Computed values

Pd3HgPbSe2 [R-3m] was studied in r2SCAN, where its formation energy equals -0.39 eV per atom.